DFT results

- TiNiSi4 in R-3m, (11-20) face, t_film = 5.5 Å: PBE work function 4.44 eV
- Mo2Ga5 in P4/mbm, (100) face, t_film = 4.6 Å: PBE work function 4.24 eV
- Na2CdSi in F-43m, (110) face, t_film = 7.4 Å: PBE work function 2.60 eV
- MoAlB MAB phase in Cmcm, (001) face, t_film = 7.7 Å: PBEsol (remark: doubtful: the k-mesh, or the interpolation on it, may be too coarse) work function 4.44 eV
- TiSnS4 in P2/m, sheet, 2 layers: PBE+D3(BJ) (remark: doubtful) work function 6.37 eV
- NiGe in Pmmn, (010) face, t_film = 6.7 Å: r2SCAN work function 4.65 eV
- 4Hb-TaSe2 in P63/mmc, 2D form, 1L: LDA work function 4.93 eV
- Ti2Si3Ge in C2, (100) surface, 4.2 Å film: optB88-vdW work function 4.52 eV
- CoCuO4 in Cmmm, (100) face, t_film = 9.1 Å: revPBE (remark: doubtful) work function 7.14 eV
- white tin (Sn), (100) face, t_film = 11.6 Å: LDA work function 4.31 eV [lab value: work function 4.4 eV ((100) face)]
- Hf2ZrC3 in Immm, (001) face, t_film = 14.6 Å: LDA work function 3.94 eV
- TiSnSe4 in P2/m, 2D form, thickness of 4 layers: LDA work function 5.95 eV
- PtTe, (10-10) film, about 7 Å thick, with Se for the outermost Te: PBEsol work function 5.21 eV
- GeSb2Se4, V_Sb^0 defect (site 2 of 2) in a sheet, 28-site supercell: LDA (remark: doubtful) work function 5.96 eV
- Nb2CN in P3m1, (11-20) face, t_film = 6.5 Å: PBEsol work function 3.83 eV
- NaHg2, film, in (10-10) orientation,, ~14 Å thick, outermost Hg replaced by Al: PBE work function 4.08 eV
- TaAsP, film, in (100) orientation,, ≈12-Å-thick layer, indices in the ordered crystal's lattice basis: PBE+rVV10L work function 4.69 eV
- Ta2Sn2Se5S3, 2D form: PBEsol work function 5.24 eV
- Co in Fd-3m, (001) face, t_film = 7.6 Å: PBE work function 4.39 eV [lab value: Co (phase not stated): work function 5 eV (clean surface in vacuum)]
- LiAg in P63/mmc, (10-10) face, t_film = 10.2 Å: PBEsol work function 3.43 eV
- C, 2D form: r2SCAN work function 4.30 eV
- NiCuAl2 in P4/mmm, (110) face, t_film = 6.2 Å: PBE work function 4.72 eV
- PtCoO2 in R-3m, (11-20) face, t_film = 5.6 Å: PW91 work function 4.75 eV
- InAl5 in C2/m, (010) face, t_film = 13.6 Å: PBE work function 4.26 eV